complex of one oxygen vacancy and 2 hydrogen atoms near the a-HfO<sub>2</sub>/a-In<sub>2</sub>O<sub>3</sub> interface (0.0 Å into the a-HfO<sub>2</sub> from interface 1) was studied in HSE06 hybrid DFT (remark: one site in one model; shallow levels aren't counted; the passivant doesn't stay bonded at the defect; a nearby site is lower; a lower state of another sort isn't counted; its depth differs with its charge), where its thermodynamically stable charge state for all Fermi levels in the gap of amorphous In<sub>2</sub>O<sub>3</sub> equals 4 e.